When Eu4MgIn3 (space group R-3m) is calculated with GGA-PBEsol, the lowest optical phonon at the zone centre (negative if imaginary) is 49.63 cm⁻¹.
When Fe2BiLaO6 (space group Pmn21) is calculated with MACE-MPA-0 (machine-learned potential), the elastic Debye temperature is 419.8 K.
When Y4AsSb2Se (space group P2/m) is calculated with LDA+SOC, the density of states within about 0.2 eV of the Fermi level is 0.261 states/eV per atom.
We ran GGA-PBEsol on LiMg3Ba4 (space group P4/mmm) and found that its bulk modulus is 16 GPa.